Calculated properties

We ran r2SCAN+SOC on the (100) surface of LaIrPdGa2 (space group P4/nmm) (4.3 Å film) (remark: doubtful) and found that its density of states within about 0.2 eV of the Fermi energy is 0.464 states/eV per atom.

When CuTiGe (space group P6$_{3}$mc) is calculated with PET-OMAD-S (machine-learned potential) (remark: without LO-TO splitting), the highest-frequency Γ mode without LO–TO splitting is 276 cm-1.